α-chromium, neutral vacancy (Vac$_\text{Cr}$), 32-atom simulation cell; optB86b-vdW; N(E) within ~0.4 eV of E$_{F}$: 0.789 states/eV per atom